compound  symmetry  case  functional  remark  result
Ni-Cu-Al compound NiCu2Al2  -  thin (0001)-oriented layer, thickness ≈ 10 Å, indices referred to the ordered cell, Mn substituted for the outermost Al  HSE06  doubtful: the run may have ended in a false, metastable or unconverged electronic or spin state  N(E) within ~0.2 eV of EF 0.326 states/eV per atom; spin polarization near the Fermi level -22.34 %
trigonal Ge3Si2C  P3m1  neutral Ge vacancy defect (next to 3 Ge and 1 Si), 24-atom supercell  HSE06  doubtful  N(E) within ~0.4 eV of EF 0.216 states/eV per atom
tetragonal Ca-Mg-Y compound Ca2Mg3Y  P4/mmm  -  LDA  doubtful: it includes the strain energy of another functional's geometry  formation energy per atom -0.07 eV/atom
monoclinic Sc3In2Al3N8 (scandium indium aluminum nitride)  P2/m  neutral N vacancy defect (site 1 of 3), 32-atom supercell  HSE06  -  computed largest gap near EF 1.425 eV; computed energy separation between the highest filled and lowest empty states 0.000 eV
rhombohedral Ta-W-Mo compound Ta3W3Mo  R3m  substitutional vanadium on the Mo site, sublattice concentration 1/4  r²SCAN  -  N(E) within ~0.4 eV of EF 0.646 states/eV per atom
Fe3Pd5  P4/mmm  (110) surface, 7.6 Å film  HSEsol  -  E_vac − EF 4.62 eV
monoclinic SnGe3SeTe3  Pm  neutral Ge vacancy defect (site 2 of 3), 32 atoms per supercell, pure elements as reference  MACE-MPA-0 (machine-learned potential)  -  formation energy -0.01 eV
monoclinic AuAgS4 (gold silver sulfide)  P2/c  -  r²SCAN  -  threshold energy for strong absorption (10 per micrometer) 1.133 eV; optical reflectivity at a wavelength of 589 nm 38.36 %; refractive index at a wavelength of 589 nm 2.501; optical extinction coefficient at a wavelength of 589 nm 1.993; refractive index at a wavelength of 193 nm 2.015; optical extinction coefficient at a wavelength of 193 nm 1.494
orthorhombic Ba10As3P3  Amm2  -  PET-MAD-S 1.6 (machine-learned potential)  -  formation energy per atom -1.22 eV/atom
hexagonal Co-Ni-Cu compound CoNiCu2  P-6m2  -  SevenNet-l3i5 (machine-learned potential)  -  Voigt–Reuss–Hill shear modulus 59.95 GPa; aggregate Young's modulus Y (VRH) 162.6 GPa; c11 281.9 GPa; c12 164.1 GPa; c13 117.3 GPa; c33 334.6 GPa
Y2CrMnO6  P21/c  (010) surface, 5.6 Å film  r²SCAN  not the ground state  magnetization M 0.70 μ_B/atom
cubic Hf3Zn3N (hafnium zinc nitride)  Fd-3m  substitutional Y on the Hf site, sublattice concentration 1/12  r²SCAN  doubtful: the average over energy may be far from the value at the Fermi level itself, and can even change the other way  N(E) within ~0.4 eV of EF 0.537 states/eV per atom
rhombohedral La-Ir-Pt-Ni compound La6Ir2PtNi  R3  -  r²SCAN+rVV10  -  N(E) within ~0.4 eV of EF 0.725 states/eV per atom
orthorhombic BiInSe3 (bismuth indium selenide)  Pnma  (001) surface plane, slab thickness = 13.5 Å  HSE06  -  average nearest-neighbor distance 2.656 Å; extent of the slab's atomic coordinates along the surface normal 12.64 Å; separation of the closest pair of atoms 2.632 Å
hexagonal Ti4C2SSe(11-20)  P-6m2  slab thickness = 6.4 Å  HSE06  -  computed bandgap 0.00 eV
α-PbCl2-type MnF2(001)  -  slab thickness = 13.7 Å  vdW-DF2  not the ground state  EA 4.31 eV